Calculated properties

## SrGeO3 (space group P-1), N on the O site, Wyck. 2i, x/a = 0.31, y/b = 0.63, z/c = 0.67
HSE06 results
(+/3+) thermodynamic transition level above the valence band edge: 0.94 eV
(+/3+) thermodynamic transition level below the conduction band edge: 4.31 eV
(0/+) thermodynamic transition level above the valence band edge: 1.87 eV
(0/+) thermodynamic transition level below the conduction band edge: 3.38 eV
(-/0) thermodynamic transition level above the valence band edge: 2.31 eV
(-/0) thermodynamic transition level below the conduction band edge: 2.93 eV

## α-quartz SiO2 (space group P3221), S on O's site next to S on O's site
r2SCAN results
(+/2+) thermodynamic transition level above the valence band edge: 0.62 eV
(0/+) thermodynamic transition level above the valence band edge: 1.48 eV

## orthorhombic SnCa2, In on the Sn site
r²SCAN with HSE06 band edges results
(-/0) thermodynamic transition level above the valence band edge: 0.09 eV
(-/0) thermodynamic transition level below the conduction band edge: 0.31 eV

## monoclinic TaRbO3, Cl on the O site, Wyck. 4i, x/a = 0.33, y/b = 0, z/c = 0.91
r²SCAN with HSE06 band edges results
(0/+) thermodynamic transition level above the valence band edge: 4.25 eV
(0/+) thermodynamic transition level below the conduction band edge: 0.88 eV

## C-type Y2O3, Al on the Y site adjacent to Al on the Y site
r2SCAN results
(0/+) thermodynamic transition level above the valence band edge: 0.55 eV
(-/0) thermodynamic transition level above the valence band edge: 4.44 eV

## AlInAg2Se4 (space group I-4), N on the Se site
DD-RSH-CAM results
(-/0) thermodynamic transition level above the valence band edge: 0.57 eV
(-/0) thermodynamic transition level below the conduction band edge: 1.53 eV

## stannite CdCu2SiTe4 (space group I-42m), Si antisite on the Cu site
r²SCAN+rVV10 with HSE06 band edges results
(+/3+) thermodynamic transition level above the valence band edge: 0.05 eV
(+/3+) thermodynamic transition level below the conduction band edge: 1.24 eV
(0/+) thermodynamic transition level above the valence band edge: 1.04 eV
(0/+) thermodynamic transition level below the conduction band edge: 0.25 eV
(-/0) thermodynamic transition level above the valence band edge: 1.29 eV
(-/0) thermodynamic transition level below the conduction band edge: 0.01 eV

## CdCuAgSiTe4 (space group I-4), Sr on the Ag site
r²SCAN+rVV10 with HSE06 band edges results
(0/+) thermodynamic transition level above the valence band edge: 1.15 eV
(0/+) thermodynamic transition level below the conduction band edge: 0.01 eV

## BaSi6ON8 (space group Imm2), N on O's site
HSE06 results
(-/0) thermodynamic transition level above the valence band edge: 1.44 eV
(-/0) thermodynamic transition level below the conduction band edge: 4.19 eV

## AgMg2GaTe4 (space group I-42m), Ag on Mg's site
HSE06 results
(-/0) thermodynamic transition level above the valence band edge: 0.39 eV
(-/0) thermodynamic transition level below the conduction band edge: 1.79 eV

## ordered Ga0.25Al0.75N (space group Pm), Mg on the Ga site
DD-RSH-CAM results
remark: further charges may be stable
(-/0) thermodynamic transition level above the valence band edge: 1.22 eV
(-/0) thermodynamic transition level below the conduction band edge: 4.47 eV

## sinoite (Si2ON2), W on the Si site
HSE06 results
(2-/-) thermodynamic transition level above the valence band edge: 5.01 eV
(2-/-) thermodynamic transition level below the conduction band edge: 1.57 eV
(3-/2-) thermodynamic transition level above the valence band edge: 5.93 eV
(3-/2-) thermodynamic transition level below the conduction band edge: 0.66 eV